Computed values

formula & symmetry & theory & ΔH_mix relative to KAcCl4 (Fd-3m) and CsAcCl4 (Fd-3m) [meV per atom] \\
\hline
Cs3KAc4Cl16 & R-3m & DFT (r2SCAN) & -1.238 \\